DFT results

Q: What does r²SCAN give for Bi2MnGeS6 (R3)?
A: The elastic constant (C11) is 92.5 GPa, the elastic constant (C12) is 59.7 GPa, the elastic constant (C13) is 31.3 GPa, the elastic constant (C33) is 69.3 GPa, the elastic constant (C44) is 15.9 GPa and the elastic constant (C14) is 6.1 GPa.

Q: What does r2SCAN+rVV10 give for InPS$_4$ (P2$_1$/c)?
A: The elastic constant (C44) is 12.6 GPa, the elastic constant (C55) is 16.1 GPa, the elastic constant (C66) is 16.2 GPa, the elastic constant (C15) is -0.8 GPa, the elastic constant (C25) is -1.1 GPa and the elastic constant (C35) is -2.1 GPa.

Q: What does r²SCAN give for Chevrel phase InMo6Se8 (R-3)?
A: The elastic constant (C11) is 55.9 GPa, the elastic constant (C12) is 32.2 GPa, the elastic constant (C13) is 19.6 GPa, the elastic constant (C33) is 86.8 GPa, the elastic constant (C44) is 22.2 GPa and the elastic constant (C14) is 8.5 GPa.

Q: What does r²SCAN give for MgCa$_2$AsP (Cmc2$_1$)?
A: The elastic constant (C11) is 118 GPa, the elastic constant (C12) is 32.7 GPa, the elastic constant (C13) is 28.9 GPa, the elastic constant (C22) is 91.3 GPa, the elastic constant (C23) is 34.5 GPa and the elastic constant (C33) is 56.8 GPa.

Task: estimate the r²SCAN result for Zr$_6$C$_2$ON$_3$ (C2/m).
Answer: elastic constant (C44) 172 GPa, elastic constant (C55) 169 GPa, elastic constant (C66) 152 GPa, elastic constant (C15) -19.6 GPa, elastic constant (C25) 29.9 GPa and elastic constant (C35) 3.2 GPa

Task: estimate the r²SCAN result for ZnSrF$_4$ (P2$_1$/c).
Answer: elastic constant (C11) 104 GPa, elastic constant (C12) 50.5 GPa, elastic constant (C13) 56.6 GPa, elastic constant (C22) 118 GPa, elastic constant (C23) 74.2 GPa and elastic constant (C33) 132 GPa

Q: What does r2SCAN+rVV10 give for Ag$_3$CsSe$_2$ (C2/m)?
A: The elastic constant (C44) is 15.3 GPa, the elastic constant (C55) is 18.3 GPa, the elastic constant (C66) is 12.3 GPa, the elastic constant (C15) is -6.6 GPa, the elastic constant (C25) is 4.6 GPa and the elastic constant (C35) is 2.7 GPa.

Q: What does r²SCAN give for MoAlGe (P3212)?
A: The elastic constant (C11) is 339 GPa, the elastic constant (C12) is 75.4 GPa, the elastic constant (C13) is 88.0 GPa, the elastic constant (C33) is 408 GPa, the elastic constant (C44) is 102 GPa and the elastic constant (C15) is -2.3 GPa.

Task: estimate the r²SCAN result for Cs2Al2O(PO4)2 (P-1).
Answer: elastic constant (C24) 10.6 GPa, elastic constant (C25) -2.0 GPa, elastic constant (C26) 11.8 GPa, elastic constant (C34) 0.5 GPa, elastic constant (C35) 2.2 GPa and elastic constant (C36) -3.8 GPa

Q: What does r²SCAN give for Y2Ir5B2 (R-3m)?
A: The elastic constant (C11) is 394 GPa, the elastic constant (C12) is 135 GPa, the elastic constant (C13) is 157 GPa, the elastic constant (C33) is 393 GPa, the elastic constant (C44) is 77.4 GPa and the elastic constant (C14) is 2.2 GPa.

Q: What does r2SCAN+U give for Mn3TeO8 (P1)?
A: The elastic constant (C44) is 90.6 GPa, the elastic constant (C55) is 82.9 GPa, the elastic constant (C66) is 105 GPa, the elastic constant (C14) is -2.5 GPa, the elastic constant (C15) is -23.3 GPa and the elastic constant (C16) is -23.6 GPa.

Q: What does r²SCAN give for Au (R$\bar{3}$m)?
A: The elastic constant (C11) is 190 GPa, the elastic constant (C12) is 146 GPa, the elastic constant (C13) is 127 GPa, the elastic constant (C33) is 195 GPa, the elastic constant (C44) is 17.7 GPa and the elastic constant (C14) is 2.2 GPa.

Q: What does r2SCAN+rVV10 give for Ga$_2$Se$_2$S (Imm2)?
A: The elastic constant (C44) is 28.9 GPa, the elastic constant (C55) is 30.0 GPa and the elastic constant (C66) is 11.8 GPa.

Q: What does r2SCAN+rVV10 give for C$_7$H$_{13}$Cl$_3$HgN$_2$ (Cc)?
A: The elastic constant (C11) is 22.2 GPa, the elastic constant (C12) is 8.3 GPa, the elastic constant (C13) is 7.0 GPa, the elastic constant (C22) is 19.4 GPa, the elastic constant (C23) is 7.3 GPa and the elastic constant (C33) is 14.4 GPa.

Task: estimate the r²SCAN result for Ag$_2$RhZr (I4/mmm).
Answer: elastic constant (C11) 221 GPa, elastic constant (C12) 173 GPa, elastic constant (C13) 103 GPa, elastic constant (C33) 200 GPa, elastic constant (C44) 71.4 GPa and elastic constant (C66) 81.8 GPa

Q: What does r²SCAN give for Hf4AuGeC2 (P-6m2)?
A: The elastic constant (C11) is 299 GPa, the elastic constant (C12) is 94.3 GPa, the elastic constant (C13) is 108 GPa, the elastic constant (C33) is 297 GPa and the elastic constant (C44) is 65.4 GPa.

Task: estimate the r²SCAN result for TiZr$_4$Pb$_5$O$_{15}$ (Cm).
Answer: elastic constant (C44) 66.2 GPa, elastic constant (C55) 67.2 GPa, elastic constant (C66) 35.7 GPa, elastic constant (C15) 4.6 GPa, elastic constant (C25) 10.0 GPa and elastic constant (C35) 19.2 GPa

Q: What does r²SCAN give for ZnCuSc (Amm2)?
A: The elastic constant (C11) is 198 GPa, the elastic constant (C12) is 58.2 GPa, the elastic constant (C13) is 63.0 GPa, the elastic constant (C22) is 183 GPa, the elastic constant (C23) is 69.0 GPa and the elastic constant (C33) is 177 GPa.

Task: estimate the r²SCAN result for La2Cu2O5 (C2/c).
Answer: elastic constant (C44) 60.8 GPa, elastic constant (C55) 56.7 GPa, elastic constant (C66) 54.0 GPa, elastic constant (C15) 5.8 GPa, elastic constant (C25) -1.0 GPa and elastic constant (C35) -6.9 GPa

Q: What does r²SCAN give for Ru$_2$Ga$_2$Cu$_3$CaO$_{12}$ (C2/m)?
A: The elastic constant (C11) is 356 GPa, the elastic constant (C12) is 128 GPa, the elastic constant (C13) is 147 GPa, the elastic constant (C22) is 406 GPa, the elastic constant (C23) is 146 GPa and the elastic constant (C33) is 334 GPa.

Task: estimate the r²SCAN result for SrPd2Al (Pmmn).
Answer: elastic constant (C11) 132 GPa, elastic constant (C12) 41.0 GPa, elastic constant (C13) 36.2 GPa, elastic constant (C22) 91.7 GPa, elastic constant (C23) 44.5 GPa and elastic constant (C33) 83.4 GPa

Q: What does r²SCAN give for Ga$_5$PdSc (P4/mmm)?
A: The elastic constant (C11) is 162 GPa, the elastic constant (C12) is 37.3 GPa, the elastic constant (C13) is 69.5 GPa, the elastic constant (C33) is 164 GPa, the elastic constant (C44) is 36.7 GPa and the elastic constant (C66) is 25.9 GPa.

Task: estimate the r2SCAN+rVV10 result for C10H10CaO8S2 (P-1).
Answer: elastic constant (C24) 1.8 GPa, elastic constant (C25) 2.4 GPa, elastic constant (C26) -2.1 GPa, elastic constant (C34) 11.8 GPa, elastic constant (C35) 0.3 GPa and elastic constant (C36) -4.2 GPa

Task: estimate the r²SCAN result for Ag$_4$Mg$_7$La$_3$ (C2/m).
Answer: elastic constant (C11) 73.5 GPa, elastic constant (C12) 41.7 GPa, elastic constant (C13) 33.7 GPa, elastic constant (C22) 74.6 GPa, elastic constant (C23) 41.6 GPa and elastic constant (C33) 62.9 GPa